First-principles data

ωB97X-D3(BJ) gives the pre-reactive complex for the protonolysis reaction Ta(CH3O)Cl4 + CH3OH → Ta(CH3O)2Cl3 + HCl in the gas phase (singlet spin state) a tantalum–chlorine distance for the bond that the reaction cleaves of 2.37 Å, a Ta-Cl MBO (bond broken on reaction) of 0.97, a hydrogen–oxygen distance for the bond that the reaction cleaves of 0.97 Å, a H-O MBO (bond broken on reaction) of 0.92, a d(Ta–O) for the bond formed by the reaction of 2.25 Å and a bond order (Mayer) of the Ta–O bond formed on going from reactants to products of 0.39.
ωB97X-D3(BJ) predicts that the transition state of the gas-phase ligand metathesis of TaCl5 with Ga(CH3)3 yielding Ta(CH3)Cl4 and Ga(CH3)2Cl (S = 0 pathway, step 1 of 2) has a tantalum–chlorine distance for the bond that the reaction cleaves of 2.34 Å, a Ta-Cl MBO (bond broken on reaction) of 1.02, a gallium–carbon distance for the bond that the reaction cleaves of 1.99 Å, a Ga-C MBO (bond broken on reaction) of 0.99, a d(Ta–C) for the bond formed by the reaction of 3.87 Å and a bond order (Mayer) of the Ta–C bond formed on going from reactants to products of 0.04.